compound; symmetry; method; volume [Å³/atom]
Ba8Sb3P; Amm2; DFT-r2SCAN; 42